When TaW5Cr (No. 42) is calculated with DFT (PBEsol), the density of states within about 0.2 eV of the Fermi level is 0.497 states/eV per atom, the shear modulus (Hill average) is 134.3 GPa, the Young's modulus (Hill average) is 349.9 GPa, the Poisson's ratio (Hill average) is 0.303, the longitudinal speed of sound in a polycrystal is 5.162 km/s and the transverse speed of sound in a polycrystal is 2.747 km/s. We ran DFT-LDA on Ti3Co4Al (No. 123) and found that its density of states within about 0.2 eV of the Fermi level is 1.047 states/eV per atom, its spin polarisation near the Fermi level is 7.88 % and its largest spin moment on one atom is 0.412 μB. When SnWS2Se2 (C2/m) is calculated with HLE17, the density of states within about 0.2 eV of the Fermi level is 0.403 states/eV per atom. When YPd5Al4 (No. 123) (under uniaxial strain of +0.75% in the [100] direction) is calculated with r2SCAN meta-GGA (remark: doubtful), the density of states within about 0.2 eV of the Fermi level is 0.369 states/eV per atom. When RbCuCoTe2 (I-4m2) (on the lattice of RbCuMnTe2) is calculated with r2SCAN meta-GGA, the density of states within about 0.2 eV of the Fermi level is 0.293 states/eV per atom, the spin polarisation near the Fermi level is -18.88 % and the largest spin moment on one atom is 2.315 μB. When TiPd2Ag4 (No. 12) is calculated with DFT (PBEsol), the density of states within about 0.2 eV of the Fermi level is 0.482 states/eV per atom. When Sr2TiRuO6 (Fm-3m) is calculated with r2SCAN+SOC, the density of states within about 0.2 eV of the Fermi level is 0.210 states/eV per atom, the largest spin moment on one atom is 1.432 μB and the largest orbital moment on one atom, in size is 0.030 μB. When Na2LiNiH6 (Fm-3m) (at 3 GPa) is calculated with AM05, the density of states within about 0.2 eV of the Fermi level is 0.252 states/eV per atom. When AgCu4CoSn2 (No. 25) ((010) biaxial strain, ε = -1%) is calculated with r2SCAN meta-GGA, the density of states within about 0.2 eV of the Fermi level is 0.280 states/eV per atom, the spin polarisation near the Fermi level is -10.61 %, the largest spin moment on one atom is 1.779 μB, the energy relative to the unstrained cell is -18.77 meV/atom and the mean in-plane stress, positive in tension is -0.395 GPa. When Rh3ReAs4 (Pm) (+2% biaxial strain in the (001) plane, other dimensions held) is calculated with HSE06 hybrid DFT, the density of states within about 0.2 eV of the Fermi level is 0.405 states/eV per atom, the energy relative to the unstrained cell is 15.97 meV/atom and the mean in-plane stress, positive in tension is 7.887 GPa. When Ti4Mn3Rh (No. 123) is calculated with rSCAN, the density of states within about 0.2 eV of the Fermi level is 0.794 states/eV per atom. We ran PBEsol+SOC on PrAgAl3 (No. 107) and found that its density of states within about 0.2 eV of the Fermi level is 1.789 states/eV per atom, its largest spin moment on one atom is 1.939 μB and its largest orbital moment on one atom, in size is 1.574 μB.